HSE06 predicts that Bi1 C1 O3 (#160) has a calculated energy gap of 2.74 eV. r2SCAN predicts that Sc3Ir4In (Im-3m) has a density ρ of 12.81 g/cc, an energy relative to competing phases of 3 meV per atom, a cohesive energy of 6.30 eV atom⁻¹ and a D(EF) of 0.11 per eV per atom. HSE06 predicts that Cu1 Ge2 Li1 Te3 (#8) has an ε(0) of 72.1. r2SCAN+rVV10 predicts that Al1 C4 N1 Si4 (#26) has a bulk modulus of 226 GPa.